Simulation summary

## beta2-Na2ThF6, Cl atom occupying a F lattice site (ClF) (3-fold site), sublattice concentration 1/18
PBEsol results
ΔE_sub: 2.3 eV

## Ba4Ta2O9 (P63/m), Bi substituting for Ta, 1 in 4
r2SCAN results
ΔE_sub: 8.2 eV